First-principles data

r2SCAN on r2SCAN+rVV10 geometries predicts that a surface Mo atom (bonded to 2 O, H and 10 Mo; 1.1 Å below the adsorbate-free surface's top heavy atom) beside the adsorbed product of the step NH3 → NH2* + H* (NH3 dissociates at a bond to H) on Mo(110)-(2×1) with 0.5 ML of O in threefold hollow sites (surface coverage 0.89 nm⁻²) (remark: the product may have lower forms) has a Mo Bader charge (ground state) of 0.73 e and a QTAIM charge of Mo in the presence of the core hole, including the hole's charge of 0.26 e.